Calculated properties

r²SCAN predicts that orthorhombic Ca2Ir (Cmce) has a formation energy of -0.29 eV/atom.
r²SCAN gives orthorhombic CaEr2O4 (Pnma) a formation energy of -3.71 eV/atom.
r²SCAN predicts that Lu3YN4 (R-3m) has a formation energy of -2.03 eV/atom.
r²SCAN predicts that hexagonal TiV2B4C (P63/mmc) has a formation energy of -0.81 eV/atom.
r2SCAN+U gives tetragonal Li4FeO5 (I4/m) a formation energy of -1.64 eV/atom.
r2SCAN+U gives orthorhombic NaCaCrO3 (Fddd) a formation energy of -2.52 eV/atom.
r2SCAN+U predicts that Mn2OCl2 (I-4m2) has a formation energy of -1.68 eV/atom.
r²SCAN gives monoclinic LuBiF6 (P21/m) a formation energy of -3.50 eV/atom.
r²SCAN gives tetragonal CsFeF3 (P4/mmm) a formation energy of -2.63 eV/atom.
r²SCAN predicts that CuFe3O6 (Cm) has a formation energy of -1.37 eV/atom.
r2SCAN+rVV10 gives hexagonal MgMnVTe3 (P-6c2) a formation energy of -0.71 eV/atom.
r2SCAN+rVV10 gives monoclinic NbSeBr2 (C2/m) a formation energy of -1.01 eV/atom.
r2SCAN+rVV10 gives trigonal LaGeI (P-3m1) a formation energy of -1.29 eV/atom.
GGA-PBE predicts that cubic MgHfCo4 (F-43m) (no spin) has a formation energy of -0.21 eV/atom.
GGA-PBE predicts that CdSc2O4 (Fd-3m) has a formation energy of -2.83 eV/atom.
Experimentally, MnFe2O4 (cubic, Fd-3m) has a formation enthalpy of -1226 kJ/mol, or -1.815 eV/atom (298 K). r²SCAN predicts that orthorhombic manganese ferrite (MnFe2O4) (Pmma) has a formation energy of -1.74 eV/atom.
r2SCAN+U gives monoclinic AgCuMnO4 (P2/m) a formation energy of -1.10 eV/atom.
r2SCAN+U gives orthorhombic Ba3FeO5 (Pnma) a formation energy of -2.49 eV/atom.
r²SCAN gives orthorhombic ScReMn (Imma) a formation energy of -0.24 eV/atom.
r2SCAN+U predicts that orthorhombic SrCrO2 (Amm2) has a formation energy of -2.51 eV/atom.
r²SCAN predicts that tetragonal K2NiF5 (P4/mmm) has a formation energy of -2.61 eV/atom.
r²SCAN predicts that hexagonal CaZnIn (P63/mmc) has a formation energy of -0.45 eV/atom.
r²SCAN gives tetragonal ThSbN (P4/nmm) a formation energy of -1.05 eV/atom.
r2SCANh gives tetragonal Rb4TeO5 (I4) a formation energy of -1.53 eV/atom.